Simulation summary

wolframite-type manganese(II) molybdate by r²SCAN+U+rVV10 → minimum of the donor d character at the valence band edge and the acceptor d character at the conduction band edge 50 %